Relaxed structures from a DFT study of a Si vacancy near the interface of SiO2 on the polar faces of 4H-SiC (model 4)

They can include metastable forms and reference structures, such as a clean host or a free molecule. Learned potentials proposed many of the starting structures, and made any amorphous part.

A periodic cell (C184H16O124Si235, charge -3, net moment 1 μB), relaxed in HSE06:
559
Lattice="10.6704 11.089 0 -11.524 11.089 0 -0.2095 -0.4619 25.8273" pbc="T T T"
C -0.882 9.208 0.566
C -1.308 20.297 0.568
C 0.763 3.326 0.726
C -2.214 4.119 0.661
C -3.921 9.957 0.688
C 7.178 9.955 0.675
C -9.878 11.477 0.734
C 1.221 11.476 0.729
C -1.788 12.208 0.731
C 9.312 12.209 0.735
C -4.814 13.003 0.706
C 6.284 13.005 0.696
C 0.336 14.417 0.726
C -2.64 15.209 0.663
C 2.952 5.523 0.781
C -0.045 6.275 0.764
C -3.05 7.026 0.812
C -6.026 7.731 0.85
C 5.07 7.734 0.841
C -8.911 8.557 0.782
C 2.188 8.553 0.765
C -6.915 10.659 0.765
C 4.183 10.659 0.753
C 3.344 13.658 0.848
C -5.601 15.8 0.826
C 5.495 15.799 0.827
C 2.52 16.617 0.801
C -0.467 17.367 0.783
C -3.478 18.117 0.811
C -7.753 13.656 0.851
Si 1.683 6.779 1.319
Si -1.322 7.515 1.334
Si 0.814 9.735 1.339
Si -2.174 10.453 1.276
Si 8.914 10.456 1.276
Si -5.204 11.235 1.279
Si 5.895 11.232 1.274
Si -3.071 13.457 1.32
Si 8.02 13.457 1.321
Si 1.256 17.872 1.334
Si -1.756 18.605 1.335
Si 0.379 20.829 1.334
Si 0.348 1.606 1.368
Si 2.482 3.816 1.379
Si -0.503 4.571 1.362
Si -3.471 5.3 1.401
Si 4.643 6.006 1.388
Si -4.323 8.234 1.407
Si 6.766 8.239 1.407
Si -8.174 11.927 1.403
Si 2.929 11.922 1.408
Si -0.075 12.69 1.364
Si 2.055 14.897 1.384
Si -0.928 15.655 1.365
Si -3.899 16.392 1.401
Si 4.22 17.087 1.39
Si -7.254 8.964 1.542
Si -6.079 14.145 1.543
Si 5.019 14.137 1.543
Si 3.837 8.968 1.55
C 0.366 1.595 3.249
C -0.495 4.554 3.246
C 1.662 6.778 3.199
C -1.329 7.521 3.231
C 0.796 9.716 3.221
C -2.185 10.456 3.192
C 8.917 10.456 3.191
C -5.171 11.214 3.209
C 5.935 11.214 3.174
C -0.064 12.686 3.236
C -3.052 13.436 3.226
C 8.045 13.437 3.223
C 1.239 17.876 3.24
C -1.757 18.611 3.234
C 0.372 20.809 3.23
C 2.493 3.808 3.268
C -3.471 5.29 3.281
C 4.657 6.015 3.278
C -4.318 8.254 3.283
C 6.777 8.255 3.28
C -8.166 11.93 3.284
C 2.934 11.93 3.277
C 2.066 14.897 3.273
C -0.919 15.643 3.252
C -3.897 16.38 3.281
C 4.232 17.101 3.284
C -7.284 8.981 3.369
C 3.808 8.984 3.362
C -6.045 14.146 3.369
C 5.052 14.143 3.369
Si 0.785 3.326 3.882
Si -2.189 4.056 3.891
Si 2.926 5.551 3.885
Si -0.036 6.292 3.868
Si -3.025 7.02 3.891
Si -6.006 7.735 3.932
Si 5.073 7.754 3.939
Si -0.898 9.236 3.87
Si -3.886 9.982 3.864
Si 7.193 9.99 3.868
Si -6.864 10.723 3.911
Si -9.881 11.449 3.88
Si 1.234 11.429 3.881
Si -1.765 12.187 3.858
Si 9.321 12.189 3.852
Si -4.74 12.921 3.901
Si 6.352 12.903 3.908
Si 3.334 13.642 3.936
Si -7.765 13.663 3.927
Si 0.361 14.401 3.89
Si -2.618 15.148 3.89
Si -5.602 15.892 3.929
Si 5.502 15.876 3.931
Si 2.508 16.621 3.884
Si -0.479 17.377 3.864
Si -3.467 18.117 3.89
Si 1.651 19.583 3.901
Si -1.341 20.327 3.865
Si 2.08 8.493 3.958
Si 4.23 10.717 3.973
C 2.024 8.381 5.727
C 4.353 10.773 5.737
C 1.075 11.587 5.698
C 9.33 12.19 5.748
C 0.788 3.317 5.762
C -2.19 4.055 5.773
C 2.943 5.525 5.763
C -0.082 6.265 5.753
C -3.043 7.015 5.773
C -6.019 7.75 5.8
C 5.071 7.758 5.796
C -0.919 9.234 5.751
C -3.897 9.981 5.759
C 7.226 9.972 5.758
C -6.87 10.718 5.788
C -9.875 11.45 5.765
C -1.786 12.187 5.753
C -4.746 12.924 5.785
C 6.373 12.95 5.788
C -7.744 13.655 5.795
C 3.357 13.667 5.796
C 0.363 14.418 5.769
C -2.615 15.14 5.773
C -5.595 15.887 5.797
C 5.504 15.888 5.799
C 2.507 16.63 5.766
C -0.483 17.374 5.753
C -3.466 18.106 5.773
C 1.651 19.588 5.778
C -1.328 20.327 5.753
Si 2.067 2.096 6.397
Si -0.915 2.823 6.397
Si 4.207 4.31 6.392
Si 1.224 5.059 6.371
Si -1.756 5.776 6.388
Si -4.743 6.517 6.416
Si 6.332 6.539 6.411
Si 3.314 7.321 6.377
Si 0.413 8.015 6.373
Si -2.607 8.745 6.388
Si 8.478 8.753 6.385
Si -5.591 9.483 6.412
Si 5.452 9.528 6.39
Si -8.586 10.227 6.397
Si -0.483 10.944 6.402
Si 10.606 10.966 6.385
Si -3.468 11.697 6.411
Si 7.619 11.693 6.401
Si -6.452 12.438 6.419
Si 4.642 12.387 6.403
Si 1.662 13.168 6.417
Si -1.334 13.902 6.402
Si 6.788 14.645 6.414
Si -4.318 14.654 6.415
Si 3.789 15.381 6.397
Si 0.795 16.133 6.383
Si -2.192 16.871 6.39
Si 2.936 18.348 6.399
Si -0.06 19.096 6.391
C -0.058 -0.116 8.28
C 2.072 2.103 8.283
C -0.912 2.82 8.304
C -3.885 3.563 8.314
C 1.223 5.046 8.261
C -1.767 5.778 8.283
C -4.759 6.521 8.3
C 6.336 6.524 8.296
C -7.737 7.263 8.285
C 3.354 7.269 8.277
C 0.361 8.007 8.28
C -2.623 8.747 8.284
C 8.476 8.748 8.282
C -5.597 9.486 8.312
C 5.498 9.492 8.306
C -8.585 10.229 8.287
C -0.489 10.972 8.289
C -3.471 11.699 8.31
C 7.629 11.698 8.305
C -6.45 12.434 8.312
C 4.653 12.438 8.309
C 1.646 13.196 8.294
C -1.339 13.908 8.308
C -4.315 14.651 8.312
C -7.308 15.39 8.274
C 3.792 15.39 8.277
C 0.796 16.135 8.268
C -2.194 16.869 8.282
C -0.061 19.098 8.284
C 2.5 10.247 8.418
Si -1.35 1.096 8.933
Si 0.792 3.342 8.909
Si -2.18 4.061 8.93
Si -5.179 4.786 8.908
Si 2.934 5.55 8.867
Si -0.049 6.286 8.875
Si -3.049 7.015 8.888
Si -6.033 7.759 8.918
Si 5.044 7.779 8.898
Si -9.015 8.498 8.89
Si 2.091 8.563 8.851
Si -0.901 9.249 8.885
Si -3.883 9.977 8.934
Si 7.188 9.979 8.925
Si -6.881 10.71 8.937
Si 4.158 10.702 8.899
Si 1.268 11.435 8.878
Si -9.87 11.472 8.888
Si -1.759 12.177 8.938
Si -4.742 12.931 8.94
Si 6.34 12.923 8.933
Si -7.737 13.677 8.891
Si 3.365 13.653 8.888
Si 0.373 14.413 8.915
Si -2.604 15.146 8.931
Si -5.61 15.887 8.904
Si 2.51 16.609 8.877
Si -0.483 17.357 8.882
Si -3.487 18.107 8.884
Si -1.349 20.342 8.889
C 2.937 5.511 10.744
C 2.512 16.601 10.747
C -1.349 1.092 10.846
C 0.792 3.341 10.811
C -2.173 4.063 10.841
C -5.186 4.784 10.796
C -0.051 6.267 10.757
C -3.059 7.014 10.761
C -6.04 7.764 10.815
C 5.055 7.767 10.809
C -9.014 8.496 10.769
C 2.077 8.479 10.779
C -0.911 9.259 10.774
C -3.887 9.981 10.842
C 7.211 9.983 10.84
C -6.884 10.704 10.847
C -9.861 11.483 10.76
C 1.214 11.505 10.784
C -4.746 12.934 10.841
C 6.357 12.932 10.842
C -7.733 13.664 10.764
C 3.365 13.664 10.767
C 0.361 14.435 10.819
C -2.603 15.155 10.841
C -5.615 15.875 10.793
C -0.48 17.361 10.757
C -3.489 18.105 10.758
C -1.338 20.348 10.771
C 4.23 10.71 10.863
C -1.781 12.184 10.852
Si 1.669 6.756 11.344
Si -1.328 7.516 11.316
Si -10.288 9.757 11.347
Si 0.823 9.762 11.34
Si 1.24 17.836 11.342
Si -1.766 18.604 11.315
Si 0.366 1.61 11.402
Si 2.524 3.793 11.402
Si -3.483 5.288 11.407
Si -6.471 6.023 11.386
Si 4.62 6.035 11.38
Si -4.318 8.252 11.423
Si 6.766 8.257 11.417
Si -8.157 11.972 11.424
Si 2.936 11.959 11.419
Si -0.06 12.697 11.416
Si 5.041 14.141 11.436
Si -6.056 14.152 11.434
Si 2.098 14.868 11.407
Si -3.914 16.38 11.405
Si -2.616 2.345 11.482
Si -0.469 4.588 11.484
Si -7.336 8.975 11.475
Si 3.751 8.985 11.46
Si -2.176 10.446 11.51
Si 8.909 10.447 11.507
Si -5.169 11.209 11.474
Si 5.919 11.207 11.478
Si -3.039 13.435 11.485
Si -0.896 15.674 11.487
C -1.342 7.511 13.137
C -1.771 18.602 13.134
C 1.702 6.687 13.194
C -10.244 9.807 13.191
C 0.85 9.808 13.195
C 1.276 17.784 13.185
C 0.353 1.613 13.264
C 2.642 3.661 13.307
C -3.523 5.275 13.294
C -6.493 6.03 13.26
C 4.603 6.031 13.258
C -4.316 8.245 13.318
C 6.779 8.247 13.316
C -8.118 12.128 13.345
C -0.085 12.711 13.28
C 2.214 14.751 13.315
C -3.952 16.367 13.291
C -2.629 2.36 13.412
C -5.174 11.212 13.379
C 5.931 11.214 13.389
C 2.978 12.131 13.35
C -3.061 13.452 13.413
C -6.217 14.101 13.355
C 4.882 14.099 13.36
C -0.441 4.61 13.495
C -7.362 8.975 13.452
C 3.733 8.976 13.458
C -2.175 10.414 13.548
C 8.925 10.412 13.544
C -0.869 15.705 13.498
Si -2.989 7.016 13.805
C -7.745 13.666 13.768
C 3.353 13.664 13.775
Si -3.424 18.108 13.803
Si 0.866 3.287 13.947
Si -5.278 4.771 13.878
Si 2.936 5.458 13.858
Si 0.009 6.481 13.922
Si -6.006 7.707 13.916
Si 5.084 7.713 13.913
Si 1.906 8.427 13.906
Si -0.738 9.106 13.925
Si -9.852 11.514 13.853
Si 1.244 11.516 13.854
Si -5.708 15.867 13.875
Si 2.51 16.546 13.857
Si -0.422 17.571 13.915
Si 1.477 19.515 13.909
Si -1.171 20.196 13.921
Si -1.315 1.108 13.989
Si -2.223 4.115 14.008
Si -6.909 10.757 13.958
Si 4.188 10.758 13.956
Si -1.744 12.199 13.998
Si -4.794 12.954 13.995
Si 6.307 12.95 13.999
Si 0.436 14.376 13.956
Si -2.655 15.208 14.008
Si -3.958 9.938 14.054
Si 7.136 9.939 14.056
H -7.763 13.68 14.86
H 3.336 13.682 14.867
C 0.385 8.014 15.135
C -0.04 19.105 15.13
O -2.664 6.983 15.423
O -3.085 18.071 15.419
O -5.441 4.898 15.511
O 2.822 5.414 15.498
O -5.735 7.502 15.536
O 5.363 7.499 15.534
O -10.022 11.536 15.505
O 1.069 11.542 15.51
O -5.863 15.984 15.509
O 2.388 16.526 15.496
O -1.038 1.209 15.626
O 0.889 3.018 15.595
O -2.477 4.357 15.638
O -6.861 10.669 15.606
O 4.244 10.674 15.608
O -1.475 12.302 15.636
O -4.611 13.007 15.633
O 6.498 13.018 15.637
O 0.454 14.117 15.606
O -2.91 15.445 15.638
O -4.348 9.86 15.686
O 6.757 9.853 15.691
Si 0.472 1.538 16.153
H 0.392 8.076 16.215
Si 0.04 12.631 16.155
H -0.037 19.164 16.211
Si -2.64 5.751 16.472
Si -5.489 6.203 16.484
Si 5.607 6.202 16.48
Si -3.069 16.84 16.47
Si -5.665 10.208 16.6
Si 5.438 10.208 16.599
Si 2.898 5.489 17.098
Si 2.471 16.583 17.098
Si -4.815 12.928 17.224
Si 6.289 12.928 17.226
O -4.056 6.022 17.277
O -4.483 17.113 17.275
O -1.324 5.755 17.403
O -1.75 16.843 17.398
O 1.444 6.093 17.521
O -6.792 6.261 17.456
O 4.306 6.254 17.455
O 1.018 17.183 17.526
O -5.294 11.439 17.568
O 5.816 11.438 17.567
O -6.012 13.946 17.576
O 5.088 13.942 17.58
O 0.568 1.456 17.746
O 0.135 12.55 17.75
O -6.253 9.201 17.755
O 4.849 9.203 17.756
O 3.19 4.111 17.901
O 2.77 15.202 17.891
Si -0.022 6.214 18.219
O -3.531 13.1 18.213
O 7.573 13.104 18.215
Si -0.452 17.303 18.218
O -0.34 7.77 18.562
Si -7.06 14.524 18.648
Si 4.04 14.525 18.647
O -0.77 18.86 18.557
O -0.597 10.385 19.128
O -1.023 21.476 19.126
Si 0.239 0.879 19.209
Si -0.19 11.967 19.21
Si -6.528 9.62 19.308
Si 4.571 9.627 19.306
O 0.05 5.255 19.543
O -7.591 10.828 19.483
O 3.506 10.834 19.476
O -7.774 13.377 19.486
O 3.316 13.385 19.485
O -0.386 16.345 19.543
Si -0.022 8.956 19.61
Si -0.451 20.045 19.606
O -6.13 15.401 19.669
O 4.97 15.404 19.667
O -0.989 1.768 19.797
O -9.522 9.011 19.754
O 1.577 9.013 19.758
O -1.423 12.851 19.799
Si -3.042 13.043 19.77
Si 8.061 13.047 19.772
O -5.146 9.976 20.009
O 5.951 9.988 20.008
O -9.94 12.037 20.11
O 1.155 12.038 20.111
O 2.251 6.475 20.225
O -7.084 8.365 20.177
O 4.017 8.373 20.178
Si -8.322 12.07 20.201
Si 2.773 12.073 20.198
O 1.816 17.561 20.229
O -3.182 3.366 20.38
O -3.612 14.451 20.378
Si -8.58 8.023 20.618
Si 2.523 8.026 20.62
O -3.59 11.839 20.724
O 7.521 11.839 20.725
Si 1.082 5.469 20.752
Si -5.086 14.979 20.848
Si 6.014 14.982 20.847
Si 0.645 16.555 20.753
O 8.245 9.272 20.946
O -2.851 9.278 20.951
O -0.534 8.499 21.075
Si -4.047 10.334 21.094
Si 7.053 10.337 21.093
O -0.962 19.585 21.07
O 1.796 4.167 21.398
O 1.356 15.253 21.402
O -5.729 13.7 21.588
O 5.37 13.701 21.583
O -2.518 6.761 21.742
O -2.942 17.843 21.739
Si -1.942 8.271 21.813
O -7.884 12.194 21.766
O 3.213 12.198 21.762
Si -2.371 19.354 21.807
O -4.537 5.149 21.853
O -4.965 16.234 21.852
O 0.391 6.195 22.019
O -0.046 17.283 22.02
O -8.96 8.211 22.194
O 2.143 8.21 22.196
Si -6.954 13.273 22.527
Si 4.144 13.275 22.522
O -4.565 10.06 22.608
O 6.54 10.062 22.607
Si -3.605 6.106 22.757
Si -4.033 17.193 22.754
Si 2.425 4.375 22.898
O -7.743 14.624 22.934
O 3.356 14.631 22.922
Si 1.998 15.463 22.898
Si 1.381 7.033 23.028
Si 0.949 18.119 23.023
O 2.592 5.951 23.296
O 2.162 17.042 23.291
O -4.469 7.376 23.372
O 6.628 7.375 23.361
O -1.901 8.582 23.41
O -2.32 19.664 23.405
Si 6.235 8.938 23.747
Si -4.862 8.939 23.752
O -2.866 5.171 23.891
O -6.32 12.663 23.891
O 4.773 12.671 23.887
O -3.297 16.255 23.89
O -6.468 9.029 23.969
O 4.633 9.033 23.962
O 0.987 1.425 24.134
O -0.983 3.249 24.111
O 1.46 3.908 24.072
O -0.015 10.063 24.09
O 0.559 12.515 24.131
O -3.872 13.64 24.072
O 7.218 13.65 24.063
O -1.405 14.347 24.112
O 1.043 14.999 24.081
O -0.439 21.149 24.095
O 0.321 7.473 24.163
O -8.556 10.738 24.171
O 2.541 10.739 24.16
O -0.097 18.561 24.17
Si -0.719 8.689 24.537
Si -1.146 19.773 24.535
Si -2.449 3.732 24.604
Si -2.873 14.82 24.604
Si 0.465 2.841 24.715
Si -10.051 11.092 24.714
Si 1.05 11.091 24.712
Si 0.043 13.929 24.715
Si -7.634 9.62 24.911
Si 3.462 9.622 24.907
Si -5.253 13.374 24.89
Si 5.841 13.379 24.887
O -4.075 9.445 25.07
O 7.041 9.424 25.059
O -8.648 8.329 25.235
O 2.444 8.332 25.216
O -5.775 14.928 25.249
O 5.319 14.936 25.248
H 2.793 5.059 25.52
H -0.275 5.798 25.498
H -3.3 6.559 25.55
H -1.994 11.757 25.46
H 9.111 11.761 25.464
H 2.344 16.162 25.539
H -0.678 16.892 25.517
H -3.725 17.65 25.549
H -6.297 7.277 25.586
H 4.8 7.278 25.577
H -7.892 13.203 25.586
H 3.201 13.209 25.583
